Calculated properties

| Compound | Space group | Theory | Remark | Energy of formation [eV per atom] |
|---|---|---|---|---|
| monoclinic CrTaN₂ | Cm | vdW-DF-cx | doubtful: it includes the strain energy of another functional's geometry | -1.22 |